Computed values

fluoborite (BF₃Mg₃O₃), negative charge carriers (e⁻) by r2SCAN + spin-orbit coupling → Seebeck coefficient at 900 K (doping 1e+18 per cm³) -551 μV/K, Seebeck coefficient at 900 K (doping 1e+19 per cm³) -354 μV/K, Seebeck coefficient at 900 K (doping 1e+20 per cm³) -170 μV/K
AuCaSb [P6₃/mmc, hexagonal], negative charge carriers (e⁻) by r2SCAN + spin-orbit coupling (remark: The undoped crystal's own electrons and holes change the coefficient by 10 μV/K or more up to 10²⁰ per cm³ at 300 K, up to 10²⁰ at 600 K and up to 10²¹ at 900 K, and the second set's often at heavier doping and lower temperature too. Those values, of which some even have their sign reversed, hang on the overlap, and on giving electrons and holes the same relaxation time. r2SCAN can close a real gap) → Seebeck coefficient at 900 K (doping 1e+18 per cm³) -13 μV/K, Seebeck coefficient at 900 K (doping 1e+19 per cm³) -16 μV/K, Seebeck coefficient at 900 K (doping 1e+20 per cm³) -41 μV/K, Seebeck coefficient at 900 K (doping 1e+21 per cm³) -105 μV/K
HgRb₂SnTe₄ [I4̄2m, tetragonal], negative charge carriers (e⁻) by r2SCAN + spin-orbit coupling (remark: The undoped crystal's own electrons and holes change the coefficient by 10 μV/K or more up to 10¹⁸ per cm³ at 900 K, and the second set's often at heavier doping and lower temperature too. Those values hang on the gap, and on giving electrons and holes the same relaxation time. r2SCAN usually makes a gap too narrow. HSE06 gives these bands a gap of 1.00 eV) → Seebeck coefficient at 900 K (doping 1e+18 per cm³) -305 μV/K, Seebeck coefficient at 900 K (doping 1e+19 per cm³) -298 μV/K, Seebeck coefficient at 900 K (doping 1e+20 per cm³) -148 μV/K
Hf2ZrNi4Bi4 [I-42m], electrons by HSE06 + spin-orbit coupling → Seebeck coefficient at 900 K (doping 1e+18 per cm³) -138 μV/K, Seebeck coefficient at 900 K (doping 1e+19 per cm³) -380 μV/K, Seebeck coefficient at 900 K (doping 1e+20 per cm³) -287 μV/K, Seebeck coefficient at 900 K (doping 1e+21 per cm³) -126 μV/K